β-Si₃N₄(0001) with 6.0 OH/nm² and 6.0 NH/nm², reaction O-H* + HfCl4 → O-HfCl3* + HCl at a full inhibitor layer of (dimethylamino)trimethylsilane (bound by SiMe3(NMe2) + H* → SiC3H9* + C2H7N; 2.0 per nm²), 1.50 nm² cell / HSE06-D3(BJ)//r2SCAN+rVV10 (remark: not checked against measurements; from a constrained structure, not a true saddle; the slab has a lower form) / transition-state level, with the zero of energy at the separated reactants 0.77 eV / E_TS − E_IS, with the adsorbed state as initial state (IS) 1.22 eV / inhibitor-induced shift in transition-state energy (inhibited minus uninhibited surface, each at its best site) 0.75 eV
dehydrated amorphous SiO₂ with 1.4 free OH groups per nm² and strained, exposed Si atoms, reaction [C4H9S]* + Hf(NMe2)4 → NMe2* + [C4H9S]Hf(NMe2)3 (Hf(NMe2)4 = tetrakis(dimethylamido)hafnium) at a full inhibitor layer of butanethiol (bound by BuSH → C4H9S* + H*; 0.7 per nm²), 1.45 nm² cell / HSE06-D3(BJ)//r2SCAN+rVV10 (remark: not checked against measurements; an unconfirmed saddle; one patch of a glass that a learned potential made; the slab has a lower form) / transition-state level, with the zero of energy at the separated reactants -0.49 eV / E_TS − E_IS, with the adsorbed state as initial state (IS) 1.67 eV
OH-covered wurtzite CoO(0001) (5.7 bridging OH/nm²) as a model for the native oxide on Co, reaction O-H* + HfCl4 → O-HfCl3* + HCl at a full inhibitor layer of aniline (bound by aniline + OH* → C6H6N* + H2O; 3.6 per nm²), 1.40 nm² cell / HSE06-D3(BJ)//r2SCAN+rVV10 (remark: not checked against measurements; a higher saddle may lie on the way; from a constrained structure, not a true saddle) / transition-state level, with the zero of energy at the separated reactants -1.78 eV / E_TS − E_IS, with the adsorbed state as initial state (IS) 0.89 eV / inhibitor-induced shift in transition-state energy (inhibited minus uninhibited surface, each at its best site) 0.92 eV
hydroxylated monoclinic ZrO₂(1̄11) with 4.5 bridging OH nm⁻², reaction O-H* + MoO2Cl2 → O-MoO2Cl* + HCl at a full inhibitor layer of acetylacetone (enol) (bound by Hacac + OH* → C5H7O2* + H2O; 3.0 per nm²), less one molecule per cell,, 1.33 nm² cell / ωB97M-V//r2SCAN+rVV10 (remark: not checked against measurements; from a constrained structure, not a true saddle; the reference layer relaxed to a lower form) / transition-state level, with the zero of energy at the separated reactants -1.79 eV / inhibitor-induced shift in transition-state energy (inhibited minus uninhibited surface, each at its best site) 0.36 eV